Relaxed structures from a DFT study of these cases:
- an O vacancy with added N near the interface of monoclinic HfO2(001) on amorphous SiO2
- an O vacancy near the interface of monoclinic HfO2(001) on amorphous SiO2

They can include metastable forms and reference structures, such as a clean host or a free molecule. Learned potentials proposed many of the starting structures, and made any amorphous part.

A periodic cell (Hf50NO177Si39, charge +3), relaxed in HSE06:
267
Lattice="11.4649 0 0 0.1224 11.5557 0 0 0 26.6217" pbc="T T T"
O 0.526 4.069 0.015
O 10.472 1.827 0.063
O 2.88 8.629 0.053
O 7.928 8.843 0.078
O 3.428 11.303 0.081
O 1.222 6.703 0.223
O 6.074 4.136 0.276
O 2.758 2.277 0.478
O 9.623 5.261 0.534
O 0.582 9.27 0.482
O 7.442 0.252 0.586
Hf 5.677 11.391 0.581
O 5.488 6.989 0.69
Hf 3.576 6.76 0.813
Hf 9.977 9.007 0.918
Hf 0.757 2.226 1.173
Hf 7.689 4.502 1.188
Hf 4.655 3.177 1.337
Hf 9.1 0.804 1.36
Hf 2.373 10.079 1.516
Hf 0.101 5.572 1.551
Hf 6.795 8.014 1.634
O 3.556 4.92 1.73
O 1.155 0.301 1.757
O 8.253 2.7 1.781
O 5.782 9.731 1.841
O 10.598 7.345 1.979
O 5.422 1.458 2.344
O 7.707 6.171 2.434
O 10.086 10.7 2.37
O 0.862 3.765 2.515
O 3.232 8.334 2.545
O 10.779 1.749 2.707
O 8.58 8.679 2.679
O 6.254 4.038 2.793
O 3.785 10.95 2.794
O 1.573 6.25 2.877
O 3.478 2.847 3.188
O 10.288 5.118 3.228
O 8.101 0.569 3.252
O 1.202 9.731 3.255
O 5.844 7.583 3.454
Hf 7.086 2.291 3.621
Hf 2.575 4.618 3.649
Hf 9.449 6.966 3.649
Hf 0.289 11.545 3.598
Hf 4.776 9.338 3.703
Hf 3.917 1.053 3.981
Hf 8.611 10.308 4.041
Hf 10.803 3.352 4.106
Hf 6.264 5.695 4.12
Hf 1.716 7.928 4.096
O 1.877 0.803 4.391
O 6.596 10.045 4.43
O 8.797 3.042 4.49
O 4.265 5.398 4.471
O 11.165 7.593 4.541
O 5.802 1.318 5.019
O 10.482 10.551 5.027
O 1.244 3.644 5.088
O 8.157 5.934 5.097
O 3.588 8.249 5.153
O 11.088 1.47 5.318
O 8.871 8.393 5.319
O 4.317 10.716 5.345
O 6.535 3.783 5.361
O 2.011 6.078 5.448
O 3.533 2.062 5.873
O 1.31 8.969 5.936
O 8.222 11.313 5.902
O 10.444 4.367 5.959
O 5.9 6.601 6.03
Hf 1.536 1.759 6.219
Hf 6.225 10.98 6.243
Hf 8.422 4.072 6.282
Hf 3.884 6.363 6.336
Hf 10.778 8.659 6.266
Hf 9.827 0.456 6.659
Hf 5.255 2.754 6.66
Hf 0.712 5.064 6.743
Hf 7.64 7.372 6.723
Hf 3.05 9.67 6.707
O 2.054 11.461 7.019
O 8.895 2.268 7.14
O 4.285 4.53 7.138
O 6.64 9.137 7.089
O 11.211 6.839 7.166
O 10.807 10.325 7.632
O 6.143 1.071 7.658
O 1.579 3.366 7.72
O 8.499 5.673 7.764
O 3.933 7.967 7.771
O 0.02 1.341 7.947
O 9.287 8.245 7.939
O 4.72 10.54 7.937
O 6.93 3.65 7.972
O 2.388 5.914 8.091
O 8.75 0.138 8.505
O 4.202 2.427 8.517
O 1.994 9.354 8.557
O 11.096 4.727 8.678
O 6.591 7.05 8.676
Hf 1.023 11.156 8.806
Hf 7.81 1.898 8.866
Hf 3.23 4.167 8.914
Hf 10.178 6.548 8.944
Hf 5.601 8.826 8.899
Hf 4.63 0.603 9.264
Hf 9.293 9.879 9.265
Hf 0.051 2.884 9.358
Hf 7 5.208 9.355
Hf 2.44 7.567 9.387
O 2.623 0.302 9.637
O 7.32 9.58 9.702
O 0.453 7.263 9.76
O 9.527 2.52 9.909
O 4.959 4.928 9.859
O 11.197 10.154 10.186
O 6.49 0.866 10.276
O 1.903 3.191 10.329
O 8.842 5.454 10.431
O 4.37 7.716 10.437
O 0.362 1.001 10.548
O 7.215 3.343 10.529
O 9.53 8.023 10.535
O 5.069 10.185 10.542
O 2.65 5.62 10.822
O 4.21 1.662 11.064
O 8.905 10.971 11.114
O 2.081 8.666 11.207
O 11.136 3.825 11.448
Hf 2.24 1.136 11.508
O 6.627 6.158 11.492
Hf 0.09 8.511 11.465
Hf 9.087 3.649 11.604
Hf 4.637 5.942 11.584
Hf 7.022 10.437 11.581
Hf 6.008 2.227 11.779
Hf 10.533 0.032 11.865
Hf 1.482 4.447 12.001
Hf 8.436 7.022 11.983
Hf 3.856 9.37 11.968
O 10.653 6.745 12.174
O 2.95 11.02 12.247
O 7.524 8.685 12.361
O 4.774 3.943 12.605
O 10.886 9.855 12.708
O 9.544 1.685 12.808
O 7.109 0.693 12.859
O 2.411 2.795 12.883
O 7.521 3.099 13.021
O 3.749 7.463 13.038
O 0.682 0.617 13.13
O 5.435 10.435 13.096
O 9.172 5.055 13.193
N 11.461 6.159 13.153
O 0.896 7.257 13.393
O 4.74 1.569 13.565
Si 8.144 1.724 13.644
Si 3.863 3.008 13.613
O 2.511 5.298 13.595
Si 2.498 6.857 13.913
Si 5.059 0.028 14.226
Si 10.065 5.749 14.335
O 1.61 9.839 14.384
Si 0.883 11.328 14.506
O 9.148 7.08 14.606
O 3.921 11.069 15.033
O 3.702 3.32 15.142
O 10.855 11.087 15.112
O 8.138 1.735 15.254
O 6.157 0.231 15.365
O 2.456 7.53 15.372
O 1.592 0.531 15.688
O 10.553 5.039 15.684
Si 1.712 8.93 15.749
O 9.137 9.275 16.032
Si 8.747 7.722 16.103
Si 6.853 1.392 16.245
O 0.19 8.796 16.258
Si 10.55 10.006 16.282
Si 2.986 11.286 16.322
O 5.919 2.717 16.408
Si 4.529 3.564 16.513
O 7.198 7.62 16.471
O 4.69 5.168 16.573
O 2.56 9.797 16.815
O 9.547 6.843 17.192
Si 10.62 5.633 17.255
O 3.594 0.533 17.483
O 0.627 6.226 17.484
O 4.889 7.665 17.541
O 7.224 0.785 17.679
O 3.566 3.111 17.714
O 10.562 10.773 17.668
Si 6.396 8.226 17.77
O 6.641 9.811 17.782
Si 4.468 6.126 17.87
Si 3.199 1.745 18.496
O 10.318 4.592 18.456
O 2.987 6.075 18.452
Si 7.161 11.057 18.688
O 1.639 1.611 18.852
Si 1.48 6.386 18.867
O 5.479 5.503 18.956
O 6.906 7.656 19.203
Si 10.215 10.798 19.245
O 8.602 10.805 19.385
O 1.362 7.863 19.463
O 10.815 0.546 19.835
O 4.137 1.68 19.779
O 6.014 11.262 19.794
O 0.865 5.354 19.939
Si 11.002 4.431 19.969
Si 6.405 6.325 19.988
O 10.857 9.505 19.963
Si 0.616 1.502 20.118
O 11.443 2.947 20.325
O 7.652 5.412 20.375
Si 0.839 8.983 20.481
O 1.96 10.162 20.495
Si 5.001 0.689 20.715
O 10.005 4.861 21.156
O 5.504 6.647 21.303
O 1.462 0.998 21.41
O 6.094 1.586 21.489
O 4.023 11.447 21.625
Si 8.493 4.972 21.68
Si 2.413 11.176 21.693
O 5.332 4.059 21.894
O 0.664 8.455 22.005
O 7.869 3.556 22.232
Si 6.376 2.909 22.36
Si 5.082 5.568 22.436
O 8.376 6.161 22.79
O 3.579 5.693 22.961
O 1.9 10.489 23.087
Si 0.835 9.271 23.392
O 6.007 5.766 23.75
O 6.061 2.408 23.878
O 10.874 9.814 23.908
Si 7.372 6.548 24.012
O 10.123 0.676 24.29
O 1.679 4.724 24.31
O 7.075 8.106 24.259
O 11.261 2.956 24.375
Si 3.22 5.136 24.447
O 8.334 10.318 24.422
O 3.512 1.375 24.553
O 1.326 8.291 24.578
O 10.652 5.445 24.748
Si 9.847 10.723 24.741
Si 4.786 2.385 24.844
O 4.1 3.833 24.861
Si 0.323 4.342 25.023
Si 11.081 1.59 25.163
Si 7.289 9.383 25.238
O 8.075 5.975 25.373
O 3.488 6.199 25.586
O 5.968 10.2 25.641
O 1.107 1.049 25.665
Si 9.644 6.161 25.774
Si 2.743 1.065 25.946
O 10.115 7.666 25.999
Si 1.38 8.175 26.173
O 5.176 1.8 26.333
O 9.979 10.734 26.367

A periodic cell (Hf50NO177Si39, charge +3), relaxed in HSE06:
267
Lattice="11.4649 0 0 0.1224 11.5557 0 0 0 26.6217" pbc="T T T"
O 0.526 4.061 0.013
O 10.473 1.817 0.062
O 2.877 8.624 0.051
O 7.929 8.836 0.08
O 3.429 11.297 0.079
O 1.217 6.696 0.217
O 6.073 4.133 0.273
O 2.759 2.27 0.478
O 9.62 5.253 0.53
O 0.58 9.261 0.486
O 7.444 0.241 0.588
Hf 5.678 11.385 0.581
O 5.484 6.986 0.691
Hf 3.572 6.755 0.813
Hf 9.975 8.999 0.919
Hf 0.757 2.218 1.172
Hf 7.688 4.492 1.187
Hf 4.655 3.172 1.336
Hf 9.101 0.795 1.361
Hf 0.097 5.566 1.547
Hf 2.371 10.074 1.515
Hf 6.794 8.007 1.635
O 3.552 4.912 1.726
O 1.151 0.293 1.757
O 8.25 2.689 1.779
O 5.782 9.725 1.842
O 10.589 7.335 1.978
O 5.42 1.451 2.342
O 7.705 6.163 2.434
O 10.085 10.69 2.373
O 0.858 3.759 2.511
O 3.229 8.33 2.542
O 10.776 1.74 2.706
O 8.576 8.671 2.691
O 6.25 4.03 2.789
O 3.783 10.944 2.792
O 1.572 6.249 2.864
O 3.477 2.842 3.189
O 10.291 5.113 3.235
O 8.1 0.557 3.257
O 1.205 9.728 3.265
O 5.839 7.575 3.452
Hf 7.079 2.28 3.619
Hf 2.567 4.613 3.642
Hf 0.282 11.536 3.601
Hf 9.446 6.958 3.655
Hf 4.772 9.33 3.701
Hf 3.911 1.046 3.98
Hf 8.608 10.299 4.05
Hf 10.795 3.34 4.105
Hf 6.262 5.687 4.117
Hf 1.708 7.92 4.094
O 1.871 0.797 4.388
O 6.592 10.031 4.437
O 8.788 3.037 4.481
O 4.26 5.393 4.462
O 11.158 7.605 4.535
O 5.796 1.308 5.019
O 10.479 10.539 5.038
O 1.237 3.634 5.082
O 8.153 5.922 5.096
O 3.58 8.245 5.148
O 11.078 1.455 5.321
O 8.869 8.381 5.346
O 4.311 10.71 5.343
O 6.526 3.774 5.355
O 1.998 6.063 5.423
O 3.523 2.05 5.875
O 8.217 11.297 5.912
O 10.435 4.328 5.971
O 5.895 6.599 6.026
O 1.306 8.933 5.966
Hf 1.526 1.747 6.22
Hf 6.218 10.97 6.246
Hf 8.412 4.055 6.28
Hf 3.873 6.361 6.318
Hf 10.774 8.638 6.285
Hf 9.825 0.435 6.665
Hf 5.245 2.748 6.657
Hf 0.706 5.051 6.731
Hf 7.631 7.356 6.734
Hf 3.048 9.673 6.708
O 2.031 11.448 7.016
O 8.867 2.237 7.128
O 4.286 4.532 7.13
O 11.143 6.791 7.131
O 6.643 9.133 7.105
O 6.131 1.062 7.657
O 1.562 3.352 7.712
O 10.801 10.303 7.652
O 8.479 5.654 7.756
O 3.933 7.959 7.762
O 4.714 10.538 7.932
O 11.468 1.319 7.953
O 6.909 3.634 7.963
O 2.37 5.918 8.033
O 9.271 8.226 8.006
O 8.744 0.112 8.528
O 4.202 2.436 8.518
O 2.039 9.382 8.584
O 11.104 4.718 8.71
O 6.575 7.036 8.679
Hf 1.019 11.143 8.825
Hf 7.787 1.883 8.86
Hf 3.218 4.176 8.899
Hf 10.148 6.511 8.948
Hf 5.597 8.82 8.903
Hf 4.616 0.608 9.265
Hf 6.935 5.182 9.348
Hf 9.299 9.877 9.298
Hf 0.04 2.854 9.358
Hf 2.442 7.556 9.352
O 2.604 0.362 9.621
O 0.422 7.335 9.645
O 7.338 9.524 9.743
O 9.499 2.54 9.869
O 4.924 4.917 9.88
O 11.208 10.101 10.215
O 6.49 0.851 10.28
O 1.884 3.212 10.322
O 8.78 5.436 10.416
O 4.348 7.726 10.427
O 7.191 3.327 10.515
O 5.078 10.206 10.512
O 0.34 0.967 10.564
O 2.633 5.632 10.679
O 9.573 7.893 10.701
O 4.214 1.66 11.072
O 2.072 8.592 11.223
O 8.922 10.927 11.156
Hf 2.221 1.188 11.513
O 11.129 3.681 11.466
O 6.526 6.154 11.495
Hf 0.105 8.406 11.455
Hf 9.1 3.661 11.556
Hf 4.503 5.937 11.629
Hf 7.006 10.462 11.581
Hf 6.007 2.242 11.788
Hf 1.415 4.552 11.926
Hf 3.847 9.407 11.93
Hf 10.692 11.5 11.917
O 11.506 6.26 11.98
Hf 8.249 7.004 11.987
O 2.903 11.034 12.191
O 7.432 8.697 12.401
O 4.822 3.919 12.585
O 10.923 9.733 12.726
O 9.575 1.608 12.814
O 7.103 0.735 12.859
O 2.394 2.873 12.87
O 7.62 3.135 13.001
O 9.23 5.285 13.038
O 3.85 7.644 13.085
O 5.409 10.5 13.061
O 0.702 0.587 13.158
O 2.828 5.465 13.316
N 0.208 6.079 13.36
O 4.711 1.596 13.582
Si 8.183 1.731 13.632
Si 3.849 3.045 13.593
O 0.964 7.207 13.723
Si 2.649 6.942 13.956
Si 5.054 0.061 14.224
Si 10.105 5.828 14.29
O 1.681 9.829 14.427
Si 0.936 11.311 14.537
O 9.193 7.149 14.613
O 3.686 3.41 15.114
O 10.907 11.043 15.126
O 3.941 11.081 15.052
O 8.146 1.769 15.242
O 6.173 0.256 15.344
O 2.653 7.568 15.445
O 10.496 5.041 15.635
O 1.622 0.54 15.717
Si 1.807 8.928 15.8
Si 8.78 7.738 16.13
O 9.202 9.279 16.112
Si 6.854 1.426 16.222
O 0.279 8.779 16.303
Si 10.632 9.985 16.323
O 5.908 2.748 16.364
Si 3.025 11.309 16.352
Si 4.526 3.608 16.489
O 7.225 7.648 16.474
O 4.699 5.211 16.563
O 2.614 9.828 16.871
Si 10.613 5.6 17.221
O 9.553 6.822 17.205
O 0.63 6.182 17.431
O 3.64 0.577 17.492
O 4.907 7.702 17.536
O 7.219 0.829 17.661
O 3.574 3.148 17.698
O 10.658 10.779 17.694
Si 6.414 8.256 17.768
O 6.659 9.84 17.77
Si 4.469 6.169 17.859
O 10.327 4.557 18.426
O 2.981 6.13 18.428
Si 3.223 1.788 18.498
Si 7.174 11.096 18.665
Si 1.461 6.399 18.825
O 1.663 1.637 18.852
O 5.466 5.537 18.954
O 6.91 7.681 19.206
Si 10.238 10.828 19.253
O 8.622 10.851 19.346
O 1.297 7.878 19.411
O 10.828 0.581 19.84
O 4.157 1.726 19.786
O 6.028 11.295 19.774
Si 11.006 4.434 19.948
O 0.859 5.37 19.906
Si 6.4 6.349 19.986
O 10.839 9.538 20.009
Si 0.64 1.521 20.119
O 11.475 2.968 20.34
O 7.641 5.423 20.365
Si 0.827 8.985 20.474
O 1.962 10.151 20.481
Si 5.011 0.708 20.705
O 9.998 4.871 21.123
O 5.503 6.66 21.306
O 1.482 0.995 21.404
O 6.102 1.588 21.498
O 4.032 11.443 21.595
Si 8.491 4.981 21.663
Si 2.424 11.167 21.676
O 5.335 4.064 21.888
O 0.681 8.44 21.995
O 7.872 3.566 22.222
Si 6.38 2.917 22.36
Si 5.083 5.572 22.432
O 8.379 6.167 22.777
O 3.581 5.692 22.962
O 1.912 10.479 23.071
Si 0.845 9.263 23.381
O 6.012 5.764 23.745
O 6.067 2.42 23.881
O 10.884 9.81 23.895
Si 7.377 6.547 24.004
O 10.127 0.667 24.288
O 1.68 4.719 24.307
O 7.077 8.103 24.258
O 11.263 2.949 24.374
Si 3.221 5.133 24.446
O 8.341 10.308 24.421
O 3.518 1.371 24.552
O 1.329 8.289 24.574
O 10.654 5.439 24.745
Si 9.856 10.712 24.736
Si 4.791 2.385 24.844
O 4.099 3.83 24.864
Si 0.324 4.335 25.021
Si 11.083 1.583 25.162
Si 7.293 9.378 25.238
O 8.079 5.97 25.363
O 3.486 6.197 25.585
O 5.973 10.196 25.64
O 1.11 1.043 25.662
Si 9.645 6.154 25.77
Si 2.747 1.06 25.943
O 10.116 7.66 25.997
Si 1.378 8.169 26.17
O 5.179 1.796 26.333
O 9.985 10.722 26.364

A periodic cell (Hf50NO177Si39, charge +2, net moment 1 μB), relaxed in HSE06:
267
Lattice="11.4649 0 0 0.1224 11.5557 0 0 0 26.6217" pbc="T T T"
O 10.452 1.833 0.047
O 0.504 4.067 0.005
O 2.857 8.628 0.048
O 7.913 8.873 0.088
O 3.403 11.297 0.055
O 6.038 4.129 0.237
O 1.182 6.706 0.207
O 2.726 2.27 0.454
O 0.561 9.281 0.464
O 7.421 0.269 0.57
O 9.642 5.253 0.569
Hf 5.655 11.409 0.592
O 5.453 6.993 0.706
Hf 3.539 6.769 0.858
Hf 9.961 9.023 0.921
Hf 7.654 4.524 1.142
Hf 0.735 2.234 1.161
Hf 9.077 0.822 1.348
Hf 4.636 3.18 1.32
Hf 2.36 10.091 1.501
Hf 0.096 5.577 1.553
Hf 6.783 8.016 1.627
O 1.138 0.311 1.732
O 8.236 2.724 1.743
O 3.539 4.908 1.71
O 5.776 9.738 1.824
O 10.594 7.362 1.963
O 5.415 1.464 2.319
O 7.699 6.182 2.402
O 10.071 10.715 2.351
O 0.859 3.771 2.501
O 3.232 8.356 2.527
O 10.766 1.76 2.689
O 8.571 8.691 2.666
O 6.238 4.055 2.753
O 1.606 6.272 2.827
O 3.784 10.968 2.757
O 8.094 0.593 3.234
O 3.478 2.858 3.176
O 10.308 5.144 3.232
O 1.191 9.746 3.228
O 5.848 7.607 3.447
Hf 0.162 0.006 3.586
Hf 7.082 2.321 3.6
Hf 2.574 4.63 3.639
Hf 9.448 6.985 3.64
Hf 4.777 9.362 3.688
Hf 3.915 1.064 3.967
Hf 8.607 10.328 4.028
Hf 10.804 3.366 4.096
Hf 6.262 5.708 4.097
Hf 1.714 7.944 4.077
O 1.874 0.812 4.366
O 4.264 5.422 4.428
O 6.594 10.075 4.401
O 8.797 3.062 4.454
O 11.166 7.606 4.519
O 5.804 1.342 4.99
O 10.482 10.573 5.001
O 1.25 3.658 5.064
O 8.155 5.957 5.054
O 3.585 8.272 5.119
O 11.093 1.488 5.301
O 6.537 3.804 5.319
O 8.879 8.418 5.292
O 4.315 10.741 5.311
O 2.012 6.095 5.389
O 3.535 2.067 5.849
O 10.444 4.391 5.926
O 1.309 8.997 5.894
O 8.225 11.328 5.887
O 5.899 6.614 5.997
Hf 1.542 1.765 6.212
Hf 10.782 8.684 6.248
Hf 6.222 11.006 6.227
Hf 8.422 4.093 6.256
Hf 3.879 6.392 6.307
Hf 9.831 0.475 6.647
Hf 5.258 2.774 6.639
Hf 0.724 5.079 6.71
Hf 7.635 7.397 6.693
Hf 3.047 9.69 6.684
O 6.636 9.164 7.045
O 2.055 11.476 7
O 8.907 2.289 7.106
O 4.288 4.553 7.082
O 11.256 6.878 7.145
O 6.154 1.093 7.625
O 10.812 10.345 7.599
O 1.585 3.379 7.678
O 8.501 5.697 7.687
O 3.932 7.995 7.72
O 0.03 1.353 7.931
O 6.937 3.659 7.925
O 9.299 8.261 7.911
O 4.718 10.568 7.895
O 2.387 5.946 8.007
O 8.78 0.171 8.501
O 4.202 2.455 8.48
O 1.97 9.358 8.506
O 11.1 4.736 8.602
O 6.606 7.085 8.617
Hf 7.831 1.932 8.85
Hf 1.028 11.161 8.817
Hf 3.242 4.218 8.877
Hf 10.19 6.554 8.893
Hf 5.598 8.852 8.869
Hf 4.632 0.635 9.235
Hf 0.069 2.908 9.314
Hf 6.982 5.236 9.306
Hf 9.33 9.902 9.258
Hf 2.424 7.588 9.371
O 2.624 0.338 9.619
O 7.339 9.574 9.673
O 4.978 4.928 9.78
O 0.451 7.15 9.847
O 9.56 2.583 9.87
O 6.512 0.891 10.226
O 11.21 10.172 10.154
O 1.882 3.268 10.299
O 8.852 5.506 10.302
O 4.345 7.767 10.342
O 0.385 1.064 10.542
O 7.247 3.368 10.494
O 9.625 8.024 10.5
O 5.074 10.243 10.478
O 2.73 5.621 10.624
O 4.231 1.674 11.028
O 2.048 8.733 11.141
O 8.919 10.947 11.113
O 6.577 6.178 11.334
Hf 2.258 1.206 11.508
O 11.132 4.035 11.475
Hf 6.998 10.486 11.544
Hf 9.095 3.713 11.576
Hf 4.613 5.936 11.555
Hf 11.539 8.308 11.614
Hf 10.579 0.015 11.805
Hf 6.04 2.245 11.757
Hf 8.349 7.119 11.794
Hf 1.52 4.602 11.924
Hf 3.817 9.431 11.876
O 2.914 11.084 12.227
O 7.39 8.723 12.31
O 4.918 3.927 12.468
O 11.025 9.87 12.647
O 9.577 1.702 12.737
O 1.194 6.702 12.665
O 7.134 0.709 12.82
O 2.443 2.905 12.829
O 8.908 5.294 12.92
O 3.837 7.594 12.925
O 7.575 3.11 13.002
O 10.169 7.326 12.972
O 5.378 10.539 13.041
O 0.633 0.615 13.173
O 3.072 5.289 13.292
O 4.743 1.67 13.533
Si 3.904 3.174 13.536
Si 8.191 1.722 13.591
Si 2.554 6.803 13.586
Si 9.786 6.127 14.007
Si 4.994 0.119 14.179
O 1.566 9.728 14.263
Si 0.766 11.184 14.453
N 11.045 5.131 14.748
O 8.686 6.701 15.012
O 10.731 10.865 15.041
O 3.822 11.235 14.977
O 3.824 3.49 15.076
O 2.259 7.337 15.073
O 8.162 1.692 15.204
O 6.104 0.254 15.328
Si 1.691 8.77 15.583
O 1.398 0.279 15.757
O 10.791 4.679 15.992
Si 6.87 1.379 16.191
O 0.206 8.657 16.199
O 9.123 9.033 16.187
Si 10.523 9.825 16.268
Si 2.894 11.144 16.281
O 5.968 2.719 16.397
Si 8.671 7.501 16.411
Si 4.572 3.556 16.504
O 2.662 9.56 16.606
O 4.743 5.132 16.78
O 7.176 7.46 16.932
O 9.65 6.695 17.404
O 3.397 0.328 17.549
Si 10.722 5.502 17.462
O 7.251 0.764 17.625
O 3.55 2.944 17.577
O 10.624 10.657 17.623
O 0.725 6.106 17.672
O 4.806 7.658 17.768
O 6.561 9.833 17.807
Si 6.296 8.267 18.016
Si 4.516 6.08 18.072
Si 3.143 1.654 18.45
O 10.383 4.487 18.671
O 3.065 5.907 18.718
Si 7.186 11.067 18.663
O 1.598 1.696 18.889
O 5.607 5.562 19.135
Si 1.552 6.276 19.06
Si 10.257 10.747 19.19
O 8.64 10.768 19.315
O 6.774 7.877 19.518
O 1.426 7.784 19.566
O 4.12 1.621 19.713
O 10.837 0.508 19.783
O 6.092 11.303 19.817
O 10.898 9.469 19.944
Si 0.61 1.471 20.159
Si 11.037 4.371 20.187
O 0.906 5.287 20.16
Si 6.433 6.449 20.194
O 7.746 5.608 20.534
Si 0.863 8.947 20.503
O 2.002 10.107 20.507
O 11.421 2.872 20.55
Si 5.007 0.697 20.691
O 1.476 0.927 21.418
O 10.034 4.846 21.353
O 6.05 1.643 21.472
O 5.51 6.704 21.5
O 4.055 11.428 21.612
Si 2.452 11.128 21.697
Si 8.51 5.01 21.819
O 5.291 4.096 21.932
O 0.64 8.451 22.028
O 7.826 3.585 22.259
Si 6.335 2.938 22.373
Si 5.051 5.573 22.55
O 3.538 5.718 23.021
O 8.371 6.13 22.992
O 1.944 10.45 23.097
Si 0.839 9.27 23.404
O 6.018 2.417 23.881
O 5.968 5.697 23.883
O 10.891 9.846 23.914
Si 7.308 6.514 24.158
O 10.072 0.685 24.279
O 1.612 4.759 24.307
O 7.004 8.075 24.34
O 11.232 2.954 24.362
O 8.326 10.273 24.397
O 3.48 1.362 24.533
Si 3.156 5.139 24.49
O 1.308 8.272 24.577
Si 9.826 10.723 24.732
Si 4.739 2.382 24.84
O 10.571 5.423 24.76
O 4.024 3.817 24.865
Si 0.268 4.342 25.023
Si 11.05 1.586 25.148
Si 7.264 9.393 25.253
O 8.007 5.965 25.541
O 1.075 1.032 25.631
O 3.446 6.184 25.634
O 5.953 10.231 25.633
Si 9.616 6.16 25.822
Si 2.708 1.054 25.926
O 10.072 7.672 25.991
Si 1.36 8.176 26.172
O 5.139 1.797 26.32
O 9.954 10.743 26.355
